{"formula": "Be2Zn3CdSe3STe2", "sg": "P1", "xc": "WC", "remark": "doubtful: it includes the strain energy of another functional's geometry", "ΔH_mix relative to Be2Zn3CdSe4Te2 (P1) and Be2Zn3CdS4Te2 (P1) [meV per atom]": 1.850}